{"compound": "NbNi9Sc2", "space_group": "P4/mmm, no. 123", "method": "r2SCAN", "interband ε2 (3 eV)": 23, "interband ε2 (5 eV)": 8.0}
{"compound": "Mo2V6W", "space_group": "Fmmm, no. 69", "method": "r2SCAN", "interband ε2 (0.5 eV)": 52, "interband ε2 (0.75 eV)": 34, "interband ε2 (1 eV)": 28, "interband ε2 (1.25 eV)": 25, "interband ε2 (1.5 eV)": 27, "interband ε2 (2 eV)": 26}
{"compound": "CCaCuMn", "space_group": "P4/nmm, no. 129", "method": "r2SCAN", "interband ε2 (3 eV)": 6.7, "interband ε2 (5 eV)": 7.4}
{"compound": "Sr2Mg3Zn2", "space_group": "C2/m", "method": "r2SCAN", "interband ε2 (0.5 eV)": 78, "interband ε2 (0.75 eV)": 49, "interband ε2 (1 eV)": 34, "interband ε2 (1.25 eV)": 24, "interband ε2 (1.5 eV)": 21, "interband ε2 (2 eV)": 10}
{"compound": "InPtTb", "space_group": "P-62m, no. 189", "method": "r2SCAN", "interband ε2 (0.5 eV)": 38, "interband ε2 (0.75 eV)": 26, "interband ε2 (1 eV)": 23, "interband ε2 (1.25 eV)": 18, "interband ε2 (1.5 eV)": 19, "interband ε2 (2 eV)": 18}
{"compound": "Ag9In2Bi", "space_group": "P4/mmm", "method": "r2SCAN", "interband ε2 (3 eV)": 6.8, "interband ε2 (5 eV)": 4.1}
{"compound": "Pd3PtY4", "space_group": "Pmm2, no. 25", "method": "r2SCAN", "interband ε2 (0.5 eV)": 25, "interband ε2 (0.75 eV)": 32, "interband ε2 (1 eV)": 24, "interband ε2 (1.25 eV)": 21, "interband ε2 (1.5 eV)": 18, "interband ε2 (2 eV)": 14}
{"compound": "Ir6SiZn5", "space_group": "Immm, no. 71", "method": "r2SCAN", "interband ε2 (0.5 eV)": 54, "interband ε2 (0.75 eV)": 25, "interband ε2 (1 eV)": 12, "interband ε2 (1.25 eV)": 8.1, "interband ε2 (1.5 eV)": 6.8, "interband ε2 (2 eV)": 11}
{"compound": "Ga5NiZr", "space_group": "P4/mmm, no. 123", "method": "r2SCAN", "interband ε2 (0.5 eV)": 57, "interband ε2 (0.75 eV)": 36, "interband ε2 (1 eV)": 36, "interband ε2 (1.25 eV)": 24, "interband ε2 (1.5 eV)": 23, "interband ε2 (2 eV)": 24}
{"compound": "Ag2Cl9HgRb3", "space_group": "P-3m1, no. 164", "method": "r2SCAN+rVV10", "interband ε2 (3 eV)": 0.29, "interband ε2 (5 eV)": 0.32}
{"compound": "CaMg4Pd", "space_group": "Pmma, no. 51", "method": "r2SCAN", "interband ε2 (3 eV)": 3.7, "interband ε2 (5 eV)": 2.5}
{"compound": "IrNb12Pt3", "space_group": "Pmmm, no. 47", "method": "r2SCAN", "interband ε2 (0.5 eV)": 124, "interband ε2 (0.75 eV)": 87, "interband ε2 (1 eV)": 61, "interband ε2 (1.25 eV)": 51, "interband ε2 (1.5 eV)": 47, "interband ε2 (2 eV)": 36}